{"formula": "Ru(0001)-(2×2)-O (0.25 ML, hcp sites)", "case": "reaction BuSH → SBu* + H* (by S-H scission, with the H going to the surface's O; BuSH = butanethiol), 1.01 nm² cell", "xc": "RPBE//r2SCAN+rVV10", "remark": "not checked against measurements", "energy of the adsorbed products relative to the separated reactants, with surface annealing [eV]": -0.72}
{"formula": "the reaction BH2N(CH3)2* → N(CH3)2* + BH2* on Mo(110)", "xc": "optB88-vdW//rev-vdW-DF2", "remark": "not checked against measurements", "reaction energy for separately adsorbed reactants and products [eV]": 0.37}